First-principles data

At the r²SCAN+rVV10 level, a Si atom (in Cl3Si; bonded to 3 Cl, and to Ti of the surface) of the adsorbed product of the step SiCl3* → SiCl2* + Cl* (earlier: Si2Cl6 dissociates at its bond to SiCl3; SiCl3 = trichlorosilyl) on pristine TiN(100) (surface coverage 0.86 nm⁻²) (remark: the program warned about the relaxation's electronic state; the product may have lower forms) shows a minimum Si–Cl bond length of 2.07 Å, a maximum bond distance r_max(Si–Cl) of 2.19 Å, a d(Si–Ti_surf) of 2.62 Å and a Δz above the uppermost heavy atom of the adsorbate-free surface of 2.4 Å.
At the level of a collision-limit estimate on ωB97M(2)//PBE0-D3(BJ), the gas-phase reaction ZrEt(OMe)3 → Zr(OMe)3 + Et (remark: not checked against measurements) shows a log₁₀ of the upper-bound high-pressure-limit rate coefficient in s⁻¹ at 400 °C of -1.6.